interstitial O in amorphous In-Zn oxide (In:Zn = 1:5), mean over sites, Fermi level at the conduction band minimum, against ½O2 by HSE06 (relaxed in HSE06) (remark: a learned potential made the glass; not checked against measurements, and a related check on crystals missed) → formation energy (charge -1) 0.43 eV, formation energy (charge -2) -0.73 eV
GaN(0001) with 75% of the surface Ga atoms terminated by NH2 and 25% by NH3, etch step *Ga + *NH2 + HF(g) + HF(g) → *Ga-F + HF(g) + NH3(g) (HF turning NH2 into NH3, with a second HF as the proton's relay), 1.05 nm² surface cell by RPBE//r2SCAN+rVV10 (remark: not checked against measurements; the polar slab has an unscreened field) → reaction energy (from the separated reactants to the separated products) -1.54 eV, reaction energy (from the separated reactants to the separated products, at the best site found) -1.54 eV, reaction energy (from the separated reactants to the adsorbed products, before desorption) 0.66 eV
h-BN, Be–C complex (Be_B–C_N), at the measured lattice, charge 0, spin 1, about C2v symmetry, nucleus: Be with 2 N at 1.51 Å and 1 C at 1.76 Å, part of the defect, 1.76 Å from the atom with the most spin by PBEsol on HSE06 geometries (remark: the ground state is unsure) → isotropic ⁹Be hyperfine coupling a -3.01 MHz, axial ⁹Be hyperfine coupling b (A∥ = a + 2b) -2.83 MHz, quadrupole coupling eQVzz/h of ⁹Be -2.51 MHz, net spin on the atom (in its Voronoi cell) 0.171 electrons
sapphire (Al2O3), C–Mg complex (C_Al–Mg_Al), charge -1, spin 1/2, about C1 symmetry, nucleus: Al with 6 O at 1.76 to 2.08 Å, 2.9 Å from the atom with the most spin by DFT-HSE06 (remark: the isotropic part lacks core polarization) → isotropic ²⁷Al hyperfine coupling a 14.4 MHz, axial ²⁷Al hyperfine coupling b (A∥ = a + 2b) 1.56 MHz
Pt(111)/w-AlN(0001)/Pt(111) capacitor in short circuit, 8 cation planes thick, fcc Pt strained to fit the film, abrupt single-domain model, with 1/3 H added for each outermost cation at its top interface, polarized toward the top interface by r2SCAN+rVV10 (remark: not checked against measurements; an electrode reconstructed; an electrode reconstructed in the reference capacitor) → shift of the top interface's electron barrier from the stoichiometric interface's -0.09 eV
Si–O bond cleavage in Si(CH2CH2CF3)(CH3)2-OSiH3 (silylated oxide or low-k film cluster model) by HF2⁻ in aqueous solution, 1 M etchant, 3 more waters treated explicitly, associative channel by PBE0-D3(BJ)/SMD//B3LYP-D4 (remark: this method missed its lab check) → Gibbs energy of the reactant complex relative to the separated reactants (25 °C) 35.6 kJ/mol, Gibbs energy of the first transition state relative to the separated reactants (Si-F forms and 2 H transfers, 25 °C) 93.3 kJ/mol, Gibbs energy of the intermediate relative to the separated reactants (adduct, 25 °C) 88.5 kJ/mol, Gibbs energy of the second transition state relative to the separated reactants (Si-O breaks and H transfer, 25 °C) 91.8 kJ/mol, Gibbs energy of the product complex relative to the separated reactants (25 °C) 34.0 kJ/mol
a-In-Ga-O (cation ratio In:Ga = 1:5), O atom (bonded to 1 In and 2 Ga; 2.86 Å from the defect) at an O vacancy (charge 0; the missing O was bonded to 3 Ga; nearest metals Ga at 1.9 Å, Ga at 2.2 Å, Ga at 2.4 Å, Ga at 2.6 Å and Ga at 3.9 Å) by DFT-r2SCAN (remark: such values missed their lab check; a learned potential made the glass; the sign means little, as η is near 1) → quadrupole coupling C_Q of ¹⁷O 5.73 MHz, field-gradient asymmetry η 0.91
molybdenum sulfide MoS2, recoiling Mo atom, 2H polytype (6 S neighbours), 150-atom box at 0 K on the r2SCAN+rVV10 lattice, knock-on velocity parallel to [-0.32 1 -0.68 -0.47], 16° from head-on at a bonded neighbour, clearing the S atom 2.3 Å ahead by 0.7 Å, single 22.6 eV knock-on run by r2SCAN molecular dynamics → distance of the struck atom from its site (at 69.69 fs) 2.58 Å, distance of the struck atom from its site (at 100.7 fs) 3.18 Å, distance of the struck atom from its site (at 154.67 fs) 3.85 Å, distance of the struck atom from its site (at 228.66 fs) 3.85 Å, distance of the struck atom from its site (at 339.07 fs) 3.01 Å, distance of the struck atom from its site (at 513.51 fs) 1.79 Å
normally bonded Si-N pair near the polar-face 4H-SiC/nitrided SiO2 interface, 1.6 Å into the amorphous SiO2 from interface 1, the Si face, (0001), of 4H-SiC against nitrided SiO2, total charge 0, reaction: Si-N + HF → Si-F + H-N by r2SCAN+rVV10 (remark: one path at one site in one model; may include a change elsewhere in the stack; not checked against measurements) → energy of the initial state relative to the neutral site alone and HF in the gas -0.55 eV, energy of the transition state relative to the neutral site alone and HF in the gas 0.66 eV, energy of the final state relative to the neutral site alone and HF in the gas -0.64 eV
SiF2(ads) → SiF(ads) + F(ads) on clean Si-terminated ZrSi2(021), axes c < a < b by r2SCAN+rVV10//rev-vdW-DF2 (remark: not checked against measurements) → reaction energy (each species adsorbed separately) -0.24 eV
Si(100)-p(2×2) buckled-dimer surface, adsorbate-free, reaction AlMe2* → AlMe* + Me* (further dissociation; following AlMe3 → AlMe2* + Me*; the grafted Al is bonded to two Si of the surface), 1.18 nm² supercell by r2SCAN+rVV10 (remark: not checked against measurements) → activation barrier 0.55 eV, reverse barrier 1.36 eV
aqueous cleavage of the Ge-Ge bond of Ge(OH)2-Ge on an edge of a ten-atom cage cut from germanium and capped with H, as on a (100) face (a cluster model of germanium) by HF2⁻, 1 M etchant, 3 more waters treated explicitly, associative channel by LC-ωPBE-D3(BJ)/SMD//B3LYP-D4 (remark: this method missed its lab check; the change with temperature is unreliable; ωB97M-V's barriers for Ge and SiGe are far above those from measured etch rates) → log10 of the Eyring rate per bond in s⁻¹ (80 °C, 1 mol/L of etchant) -8.5
beta-Ga2O3 [C2/m], Ge on Ga's site next to Ti on Ga's site, charge +1, spin 1/2, on the Ga site with 4 O at a mean 1.84 Å and the Ga site with 6 O at a mean 2.00 Å, about C1 symmetry, nucleus: Ge with 4 O at 1.75 to 1.77 Å, part of the defect, 3.34 Å from the atom with the most spin by r2SCAN on HSE06 geometries → quadrupole coupling eQVzz/h of ⁷³Ge 19.6 MHz, net spin on the atom (in its Voronoi cell) 0.005 electrons
amorphous 1:2:1 indium-gallium-zinc oxide, O vacancy (charge +1; the missing O was bonded to 3 Ga; nearest metals Ga at 1.8 Å, Ga at 1.9 Å, Ga at 2.2 Å, Zn at 2.8 Å and Ga at 3.5 Å) by HSE06 on r2SCAN geometries (remark: not checked against measurements; a learned potential made the glass; this form is never the stable one in HSE06) → standard deviation of the whole ESR pattern from In, Ga and H hyperfine splittings 106.8 mT, standard deviation of the whole ESR pattern from In, Ga and H hyperfine splittings (without the nucleus that adds most) 9.2 mT, participation ratio of the spin (as a share of a cell of about 170 atoms) 0.028
reaction Hf(N(CH3)2)2(NH3)(Cp)* → Hf(N(CH3)2)2(NH2)(Cp)* + H* on Hf/N-terminated HfN(100) by r2SCAN+rVV10//rev-vdW-DF2 (remark: this method puts whole depositions too far uphill) → reaction energy (each species adsorbed separately) -1.82 eV
third transition state in the aqueous cleavage of the Si-N bond of Si(NH2)F2-NHSiH3 (a cluster model of silicon nitride) by HF with H3PO4, 3 further explicit waters, etchant at 1 mol/L, its parts already together, associative path; at this point: 2 H transfers by B3LYP-D4/C-PCM → Si-N distance (bond to the leaving group) 1.848 Å, magnitude of the imaginary frequency 893 cm-1
isolated slab with 6 metal-atom layers built from bulk P42/nmc Hf0.5Zr0.5O2 in the (101) orientation, orientation referred to a 3.6 × 3.6 × 5.2 Å cell, alternate Hf and Zr planes, clean slab, 2 In replacing Hf and 1 O vacancy per 45 Å² lateral cell, dopants in the second cation plane by LDA on r2SCAN+rVV10 geometries (remark: not checked against measurements; the doped film is only metastable) → solution energy (taking up bixbyite In2O3 and giving off monoclinic HfO2) 0.222 eV per In, change on doping in the vacuum-level step (face near the dopants minus far face) -0.89 eV
hydroxylated HfO2 (monoclinic) (-111), 2.3 terminal + 2.3 bridging OH/nm^2, reaction O-H* + Cu(dmap)2 → O-Cu(dmap)* + Hdmap (first ligand exchange; dmap = 1-dimethylamino-2-propoxo), 1.31 nm² surface cell by r2SCAN+rVV10 → zero-point correction to the activation barrier (from the adsorbed state) -0.10 eV, zero-point correction to the transition-state energy (relative to the separated reactants) -0.13 eV, zero-point correction to the adsorption energy before reaction -0.03 eV, zero-point correction to the reaction energy (from the separated reactants to the separated products) 0.01 eV
diamond-cubic Ge [Fd-3m], Bi–P complex (Bi_Ge–P_Ge), spin state with total moment 0 μB for defect charge +2 and 1 μB for defect charge +1 by DFT-HSE06 (remark: one charge is never the lowest (negative U); the pair isn't bound at some charges; such values missed their lab check) → relaxation energy (charge +2, from the geometry of charge +1) 0.22 eV, Huang Rhys factor (charge +2, from the geometry of charge +1) 14, effective phonon energy (charge +2, along the +2/+1 configuration coordinate) 15 meV, effective phonon energy (charge +1, along the +2/+1 configuration coordinate) 11 meV
metathesis reaction Pt(CH2CHCH2)2 + GeH4 → PtH(CH2CHCH2) + GeH3CH2CHCH2 in the gas phase by ωB97M-V//ωB97X-D3(BJ) (remark: not checked against measurements) → transition-state enthalpy at 298 K (relative to the separated reactants, singlet path, step 2 of 2) 76.4 kJ/mol
amorphous Ga-Zn oxide (Ga:Zn = 1:5), O atom (bonded to 4 Zn; 3.41 Å from the defect) at an O vacancy holding one H (charge +1; as H on metal; the missing O was bonded to 1 Ga and 3 Zn; nearest metals Zn at 1.7 Å, Zn at 2.1 Å, Zn at 2.2 Å, Ga at 3.0 Å and Zn at 3.4 Å) by DFT-r2SCAN (remark: such values missed their lab check; a learned potential made the glass) → quadrupole coupling C_Q of ¹⁷O -1.58 MHz, field-gradient asymmetry η 0.28
an O vacancy near the interface of amorphous HfO2 on monolayer WSe2, 2.5 Å into the amorphous HfO2 from interface 1, at a site bonded to 3 Hf by HSE06+D3(BJ) (remark: one site in one model; this method missed its lab check) → isotropic Hf-177 hyperfine coupling of the atom with the most spin (charge state +1) 171.6 MHz
substitution equilibrium [Ge(OH)6]²⁻ + C2H4O3 ⇄ [Ge(C2H2O3)(OH)4]²⁻ + 2 H2O in aqueous medium, ligand, in any protonation state: glycolate by PBE0-D3(BJ)/SMD//B3LYP-D4 with no outer waters (remark: not checked against measurements, and ωB97M-V/SMD's mean absolute error on binding constants is 9.3 log units) → log10 of the equilibrium constant at 25 °C 15.8
gaseous Ru(CO)(N2), name: carbonyl(dinitrogen)ruthenium by G0W0@ωB97X-D3(BJ)//ωB97X-D3(BJ) (remark: not checked against measurements) → binding energy of occupied level 13 (counted from the highest, with levels of like energy grouped) 35.0 eV
zircon-type HfSiO4, Si-on-Hf antisite defect (Si_Hf), spin state with total moment 2 μB for defect charge +2 and 1 μB for defect charge +1 by HISS (remark: the same atoms are lower as another defect; such barriers missed their lab check, and real ones can be far lower) → classical capture barrier from the configuration-coordinate curves (hole capture at charge +1) 0.03 eV, Marcus capture barrier (hole capture at charge +1) 0.04 eV
(0001)-oriented wurtzite-phase ZnO, surface-hydroxylated to 5.6 bridging OH groups/nm², O atom (in CHO2; bonded to C, and to Zn of the surface; one of 2 alike) of the adsorbed product of the step OH* + HCOOH → O2CH* + H2O, coverage 0.92 × 10¹⁴ cm⁻² by PBEsol ΔSCF on r2SCAN+rVV10 geometries (remark: not checked against measurements; the slab has an unscreened polarization field; the product may have lower forms) → core-level O 1s binding-energy shift (relative to O bonded to C in gaseous HCOOH) -3.33 eV
(001)-oriented polar orthorhombic HfO2 (space group Pca2_1) between short-circuited (110)-oriented molybdenum electrodes, 8 cation planes thick, bcc Mo strained to fit the film, abrupt single-domain model, polarization counted from cubic fluorite, with 1 O added for each outermost cation at its top interface, at the top electrode by RPBE on r2SCAN+rVV10 geometries (remark: the same calculation in r2SCAN+rVV10 missed its lab check; includes any change in the interface's bonding) → change in the electron barrier on polarization switching (pointing away from the electrode minus toward it) 0.36 eV
a-Ga-Zn-O (cation ratio Ga:Zn = 1:1), Zn atom (bonded to 4 O and 1 H; to 4 O without the defect; 2.20 Å from the defect) at interstitial H (charge -1; as H on metal; nearest metals Zn at 1.6 Å, Zn at 2.2 Å, Zn at 2.4 Å, Zn at 2.8 Å and Ga at 2.8 Å) by LAK on r2SCAN geometries (remark: such values missed their lab check; a learned potential made the glass; usually not the lowest form at this charge; includes a lasting rearrangement of the glass) → quadrupole coupling C_Q of ⁶⁷Zn -34.8 MHz
Cu(hfac)(cod)(ads) → Cu(cyclo[CH2CH2CHCHCH2CHCHCH])(hfac)(ads) + H(ads) on Al-terminated θ-CuAl2(001) bearing 3.8 C2H5 per square nanometre, 1.83 nm² cell, cod: 1,5-cyclooctadiene, hfac: hexafluoroacetylacetonate by harmonic transition-state theory on optB88-vdW//rev-vdW-DF2 (remark: the same calculation in rev-vdW-DF2 missed its lab check on clean surfaces' barriers; the surface itself rearranges; the layer rearranges into a higher form than its reference, and a lower one may exist; may be too fast, as any rise to the separated fragments isn't counted) → log10 of the reaction probability per collision from the gas (300 °C, if the layer doesn't block it) 0.0
amorphous 3:1:1 indium-gallium-zinc oxide, In atom (bonded to 5 O at 2.07 to 2.23 Å), quenched structure 6, no defects by HSE06 on r2SCAN geometries (remark: such values missed their lab check, which had only other elements; a learned potential made the glass) → quadrupole coupling C_Q of ¹¹⁵In -170 MHz
zinc blende GaAs, Zn–vacancy complex (Zn_Ga–Va_Ga), spin state with total moment 0 μB for defect charge -2 and 1 μB for defect charge -3 by DFT-r2SCAN (remark: the same atoms are lower as another defect; the spin is unsure; the pair isn't bound at some charges; such values missed their lab check) → emission width at 0 K (electron capture at charge -2) 0.07 eV, emission width at 0 K (hole capture at charge -3) 0.06 eV
a-Ga-Zn-O (cation ratio Ga:Zn = 1:2), O atom (bonded to 1 Ga and 2 Zn at 1.81 to 1.94 Å), quenched structure 3, no defects by DFT-r2SCAN (remark: such values missed their lab check; a learned potential made the glass) → quadrupole coupling C_Q of ¹⁷O 4.66 MHz, field-gradient asymmetry η 0.42